Simulation summary

According to r²SCAN+rVV10, a vacuum-separated ZrO2 (111) slab containing 4 cation planes and constructed from the non-centrosymmetric orthorhombic structure (space group Pca2_1) (polar axis c, bare) (remark: not checked against measurements) has a mean bond length in cation layer 1 (counted from the polarization's positive face) of 2.112 Å, a mean bond length in cation layer 2 (counted from the polarization's positive face) of 2.139 Å, a mean bond length in cation layer 3 (counted from the polarization's positive face) of 2.143 Å and a mean bond length in cation layer 4 (counted from the polarization's positive face) of 2.123 Å.

At the r²SCAN+rVV10 level, a free-standing (111) slab of monoclinic (P21/c) HfO2 with 5 cation layers (with 5 H2O taken up on each face per 49 Å² cell) (remark: not checked against measurements) shows a mean bond length in cation layer 1 (counted from the surface, mean of both faces) of 2.129 Å, a mean bond length in cation layer 2 (counted from the surface, mean of both faces) of 2.122 Å and a mean bond length in cation layer 3 (counted from the surface, mean of both faces) of 2.123 Å.

According to r²SCAN+rVV10, a vacuum-separated Hf0.5Zr0.5O2 (101) slab containing 8 cation planes and constructed from the non-centrosymmetric orthorhombic structure (space group Pca2_1) (polar axis c, Hf and Zr in alternate planes, with 1 × (Cl⁻ added on the positive face and H⁺ added on the negative face) per 37 Å² cell) (remark: not checked against measurements) has a mean bond length in cation layer 1 (counted from the polarization's positive face) of 2.109 Å, a mean bond length in cation layer 2 (counted from the polarization's positive face) of 2.153 Å, a mean bond length in cation layer 3 (counted from the polarization's positive face) of 2.141 Å, a mean bond length in cation layer 4 (counted from the polarization's positive face) of 2.143 Å, a mean bond length in cation layer 5 (counted from the polarization's positive face) of 2.140 Å and a mean bond length in cation layer 6 (counted from the polarization's positive face) of 2.139 Å.